Computed values

formula  system  theory  remark  result
reaction Ru(Me-amd)* → Ru(CH3NC(CH3)NCH2)* + H* on Ru(10-15)  Me-amd: N,N'-dimethylacetamidinate  optB88-vdW//rev-vdW-DF2  the same calculation in rev-vdW-DF2 missed its lab check  activation barrier from the adsorbed reactant 0.65 eV
amorphous InGaZnO$_4$ cooled from the melt at 270 K/ps  In atom (bonded to 5 O at 2.04 to 2.25 Å), melt-quench model no. 3, without defects  r2SCAN with semicore states  such values missed their lab check, which had only other elements; a learned potential made the glass  quadrupole coupling C_Q of ¹¹⁵In -227 MHz
rock salt Al0.75Sc0.25N with O on 6.25% of the anion sites and compensating vacancies on 2.08% of the cation sites  stress-free, one quasi-random Al35Sc12N45O3 cell  HSE06 on r2SCAN+rVV10 geometries  this method missed its lab check  calculated band gap (counting any defect levels) 3.1 eV
H-covered Si(111) (one H on each first-layer Si) after incorporating 1.7 HCl units per nm² of surface  recoil ejection of Cl from the surface, Cl atom 0.26 Å below the topmost atom, with 1 Cl-Si bond to the surface, recoil along the outward surface normal, 1.15 nm² cell, 0 K  RPBE on r2SCAN geometries  the same calculation in r2SCAN missed its lab check on differences between elements' cohesive energies  frozen-atom removal energy (to take neutral Cl far away with every atom frozen) 3.90 eV
the aqueous cleavage of the Si-H bond of SiH(SiH3)2-H (a cluster model of silicon) by OH⁻  4 further explicit waters, etchant at 1 mol/L, associative path  DLPNO-CCSD(T)/CBS//B3LYP-D4 plus ωB97M-V/SMD solvation  this method missed its lab check; in ωB97M-V/SMD it lies below a neighboring minimum, so is no barrier from that side  Gibbs energy of the third transition state relative to the separated reactants (H transfer, 25 °C) 62.4 kJ/mol
amorphous SiO2 with 4.1 OH per nm²  reaction O-H* + Ti(NMe2)4 → O-Ti(NMe2)3* + HNMe2 (Ti(NMe2)4 = tetrakis(dimethylamido)titanium) at a full inhibitor layer of bis(dimethylamino)dimethylsilane (bound by SiMe2(NMe2)2 + H* → SiC4H12N* + C2H7N; 2.1 per nm²), less one molecule per cell,, 1.45 nm² cell  r2SCAN+rVV10  not checked against measurements; one patch of a glass that a learned potential made; the reference layer relaxed to a lower form; the slab has a lower form  transition-state energy (relative to the separated reactants) -0.69 eV; activation barrier (from the adsorbed state) 0.07 eV; shift of the transition-state energy by the inhibitor (inhibited less uninhibited surface, each at its best site) 0.67 eV; reaction energy (from the separated reactants to the adsorbed products) -1.51 eV; reaction energy (from the separated reactants to the separated products) -1.18 eV
clean C54-TiSi$_2$(001) slab  surface Ti atom (bonded to 8 Si, and to N of the adsorbate; 0.1 Å above the adsorbate-free surface's top heavy atom) beside intact adsorbed NMe3, adsorbate coverage of 0.64 per nm²  r2SCAN ΔSCF on r2SCAN+rVV10 geometries  its lab check passed, but had no case like this; the thin slab distorts; the surface is metastable, as it has a lower form  core-level Ti 2p3/2 binding-energy shift (relative to the substrate's own line) 0.74 eV; initial-state part of the Ti 2p3/2 shift (relative to the substrate's own line) 1.13 eV; final-state (screening) part of the Ti 2p3/2 shift (relative to the substrate's own line) -0.39 eV
amorphous Al$_2$O$_3$ with 7.2 OH/nm²  reaction [C5H7O2]* + AlMe2(OiPr) → Me* + [C5H7O2]AlMe(OiPr)* (AlMe2(OiPr) = isopropoxodimethylaluminium) at a full inhibitor layer of acetylacetone (enol) (bound by Hacac + OH* → C5H7O2* + H2O; 3.6 per nm²), less one molecule per cell,, simulation cell cross-section 1.11 nm²  r2SCAN+rVV10  not checked against measurements; one patch of a glass that a learned potential made; the slab has a lower form  reaction energy (from the separated reactants to the adsorbed products) -0.92 eV